## HfAl4C4 (space group P-3m1)
r2SCAN results
calculated density: 5.29 g/cm³
E$_{compound}$ − E$_{competing}$ phases: 12 meV atom⁻¹
atomisation energy per atom: 6.09 eV per atom
DOS at E$_F$: 0.12 per eV per atom

## HgAg$_2$SiTe$_4$ (space group I$\bar{4}$2m)
r2SCAN+rVV10 results
G: 14 GPa
elastic modulus: 38 GPa

## GaInO$_3$ (space group R$\bar{3}$), carriers: electrons
full matrix elements in PBEsol, on HSE06's bands results
full-matrix-element electron mobility: 450 cm²/(V s)

## LiScBi (space group F-43m)
r2SCAN results
bulk modulus: 49 GPa